Q: What does r2SCAN+rVV10 give for the band of the skeletal bend at CH bonded to two C, Ir and Pt (the higher in wavenumber of 2 such; one mode per cell) at the reacting site after the step Pt(MeCp)Me3 → C9H15Pt* + H* (Pt(MeCp)Me3 dissociates at a C-H bond of the ring's methyl) on clean Ir(111) surface (1.0 nm² cell) (remark: not checked against measurements; the product may have lower forms)?
A: The infrared band strength per cell for out-of-plane polarisation is 2.0 km/mol.

Q: What does r2SCAN+rVV10 give for the band of the symmetric C-H stretch of CH3 bonded to Si (one mode per cell) at the reacting site before the step SiMe3* → SiMe2* + Me* (earlier: SiMe3(NMe2) dissociates at its bond to NMe2) on clean Ru(0001) surface (1.0 nm² cell) (remark: not checked against measurements)?
A: The infrared band strength per cell for out-of-plane polarisation is 16 km/mol.

Q: What does DFT (PBEsol) give for the band of the bend of OH bonded to Si (mixed with the Si-O stretch of OH bonded to Si; motion of the slab's own bonds; the higher in wavenumber of 2 such; one mode per cell) at the reacting site before the step O-MoOCl3* + NH3 → O-MoOCl2(NH2)* + HCl (earlier: MoOCl4 binds at O-H and loses Cl as HCl) on hydroxylated α-cristobalite SiO₂(101) (single silanols, 4.9 OH/nm²) (1.6 nm² cell) (remark: not checked against measurements)?
A: The infrared band strength per cell for out-of-plane polarisation is 120 km/mol.

Q: What does rev-vdW-DF2 give for the band of the bend of CH bonded to two C and Rh (the 5th highest in wavenumber of 6 such; 2 modes per cell) at the reacting site before the step C5H5* + H* → CpH (earlier: CpH dissociates at a bond to H) on clean Rh(111) surface (1.0 nm² cell) (remark: not checked against measurements)?
A: The infrared band strength per cell for out-of-plane polarisation is 0.1 km/mol.

Q: What does DFT (PBEsol) give for the band of the Mo-N stretch of NH bonded to two Hf and Mo (mixed with the skeletal bend at Hf bonded to N and five O; one mode per cell) at the reacting site after the step N-H* + MoO2Cl2 → N-MoO2Cl* + HCl on aminated monoclinic HfO₂(001) with 3.8 bridging NH₂ and 3.8 bridging OH per nm² (1.1 nm² cell) (remark: not checked against measurements; the product may have lower forms; rough, from few k-points)?
A: The IR band intensity per simulation cell (sum over both field directions parallel to the surface) is 94 km/mol.

Task: estimate the rev-vdW-DF2 result for the band of the Mo-Cl stretch of Cl bonded to Mo (one mode per cell) at the reacting site after the step MoO2Cl2 → MoO2Cl* + Cl* on clean Pt(111) surface (1.1 nm² cell) (remark: not checked against measurements; the product may have lower forms).
Answer: infrared band strength per cell for out-of-plane polarisation 18 km/mol

Q: What does DFT (PBEsol) give for the band of the bend of CH bonded to two C and Ru (mixed with the C-C stretch of CH bonded to two C and Ru; the 3rd highest in wavenumber of 6 such; 2 modes per cell) at the reacting site after the step RuCp2 → Ru(C5H5)* + C5H5* on clean Mo(110) surface (1.1 nm² cell) (remark: not checked against measurements; the product may have lower forms)?
A: The infrared band strength per cell for out-of-plane polarisation is 0.2 km/mol.

Q: What does DFT (PBEsol) give for the band of the antisymmetric C-H stretch of CH3 bonded to C (6 modes per cell) at the reacting site before the step O-SiH2(NHtBu)* + H2O → O-SiH2(OH)* + tBuNH2 (earlier: SiH2(NHtBu)2 binds at O-H and loses NHtBu as tBuNH2) on amorphous InGaZnO₄ with 6.9 OH/nm² (1.2 nm² cell) (remark: not checked against measurements; one small patch, and a learned potential made the glass; rough, from few k-points)?
A: The IR band intensity per simulation cell (sum over both field directions parallel to the surface) is 61 km/mol.

Q: What does r2SCAN+rVV10 give for the band of the rock of CH3 bonded to C (mixed with the symmetric Mo-N stretch of N bonded to C and Mo; the highest in wavenumber of 5 such; one mode per cell) at the reacting site after the step Si-H* + Mo(NtBu)2(NMe2)2 → Si-Mo(NtBu)2(NMe2)* + HNMe2 on Si(100)-(2×1), with one H on each dimer atom (1.2 nm² cell) (remark: not checked against measurements; the product may have lower forms)?
A: The infrared band strength per cell for out-of-plane polarisation is 0.5 km/mol.

Task: estimate the DFT (PBEsol) result for the band of the symmetric C-H stretch of CH3 bonded to N (2 modes per cell) at the reacting site after the step SiMe3* → SiMe2* + Me* (earlier: SiMe3(NMe2) dissociates at its bond to NMe2) on clean Al(111) surface (1.1 nm² cell) (remark: not checked against measurements; the product may have lower forms).
Answer: infrared band strength per cell for out-of-plane polarisation 9.4 km/mol

Task: estimate the rev-vdW-DF2 result for the band of the rock of CH3 bonded to Si (mixed with the antisymmetric Si-C stretch of CH3 bonded to Si; the 2nd highest in wavenumber of 3 such; 2 modes per cell) at the reacting site after the step SiMe3(NMe2) → SiMe3* + NMe2* on clean Cu(111) surface (0.9 nm² cell) (remark: not checked against measurements; the product may have lower forms).
Answer: infrared band strength per cell for out-of-plane polarisation 0.2 km/mol

Q: What does rev-vdW-DF2 give for the band of the rock of AsH2 bonded to Si (one mode per cell) at the reacting site after the step AsH3(g) → AsH2* + H* (at the two atoms of one dimer (bare Si and bare Si)) on clean Si₀.₂₅Ge₀.₇₅(001)-2×1 (2.5 nm² cell) (remark: not checked against measurements; the product may have lower forms)?
A: The infrared band strength per cell for out-of-plane polarisation is 1.7 km/mol.

Task: estimate the r2SCAN+rVV10 result for the band of the rock of CH3 bonded to N (the 3rd highest in wavenumber of 3 such; 6 modes per cell) at the reacting site after the step O-H* + Hf(NMe2)4 → O-Hf(NMe2)3* + HNMe2 on Si₀.₅Ge₀.₅(100) dimer row with OH on Si and H on Ge in every dimer, alternating side to side (1.2 nm² cell) (remark: not checked against measurements; one random arrangement of the alloy; the product may have lower forms).
Answer: infrared band strength per cell for out-of-plane polarisation 2.9 km/mol

Q: What does rev-vdW-DF2 give for the band of the antisymmetric Si-C stretch of CH3 bonded to Si (mixed with the Al-O stretch of OH bonded to two Al; rock of CH3 bonded to Si; 2 modes per cell) at the reacting site before the step O-SiMe3* + AlMe3 → O-AlMe2* + SiMe4 (earlier: SiMe3(NMe2) binds at O-H and loses NMe2 as HNMe2) on hydroxylated α-Al₂O₃(0001) slab bearing 15.3 bridging OH per square nanometer of surface (1.4 nm² cell) (remark: not checked against measurements)?
A: The infrared band strength per cell for out-of-plane polarisation is 7.1 km/mol.

Task: estimate the DFT (PBEsol) result for the band of the scissor of BH2 bonded to two Ge (one mode per cell) at the reacting site after the step B2H6(g) → BH3* + BH3(g) (at the two atoms of one dimer (bare Ge and bare Ge)) on Ge(001)-(2×1):H surface (termination intact outside the sites involved) (2.6 nm² cell) (remark: not checked against measurements; the product may have lower forms; rough, from few k-points).
Answer: IR band intensity per simulation cell (sum over both field directions parallel to the surface) 0.9 km/mol

Q: What does r2SCAN+rVV10 give for the band of the O-H stretch of weakly hydrogen-bonded OH bonded to Zr (one mode per cell) at the reacting site after the step O-HfCl3* + H2O → O-HfCl2(OH)* + HCl (earlier: HfCl4 binds at O-H and loses Cl as HCl) on hydroxylated monoclinic ZrO2(-111), with 4.5 bridging OH per nm² (1.3 nm² cell) (remark: not checked against measurements; the product may have lower forms)?
A: The infrared band strength per cell for out-of-plane polarisation is 17 km/mol.

Task: estimate the rev-vdW-DF2 result for the band of the O-H stretch of weakly hydrogen-bonded OH bonded to Mo and Si (2 modes per cell) at the reacting site after the step O-H* + MoO2Cl2 → O-MoO2Cl* + HCl on 4H-SiC(0001) surface with each topmost Si atom terminated by one OH group (1.0 nm² cell) (remark: not checked against measurements; an idealized termination; the product may have lower forms).
Answer: infrared band strength per cell for out-of-plane polarisation 17 km/mol

Q: What does DFT (PBEsol) give for the band of the bend of OH bonded to Al (mixed with the Al-O stretch of OH bonded to Al; one mode per cell) at the reacting site after the step O-H* + SiMe3(NMe2) → O-SiMe3* + HNMe2 on (101̄0) face of AlN whose topmost Al atoms each carry one OH and whose topmost N atoms each carry one H (0.9 nm² cell) (remark: not checked against measurements; the product may have lower forms)?
A: The infrared band strength per cell for out-of-plane polarisation is 13 km/mol.

Task: estimate the r2SCAN+rVV10 result for the band of the rock of NH2 bonded to Si (the higher in wavenumber of 2 such; 2 modes per cell) at the reacting site after the step Ru(chd)(CO)3 → Ru(chd)(CO)2* + CO (chd = 1,3-cyclohexadiene) on β-Si3N4(0001) with 6.0 NH2 and 6.0 NH per nm² (1.5 nm² cell) (remark: not checked against measurements; the product may have lower forms; less sure, as it couples to atoms that were held).
Answer: infrared band strength per cell for out-of-plane polarisation 1.0 km/mol